Calculations on CoTa3 [P4/mmm] with EAM (force field) yield a V/N of 16.2 Å^3/atom.
With PBEsol, we obtain for WCo2Si6 [C222] a V/N of 12.4 Å^3/atom.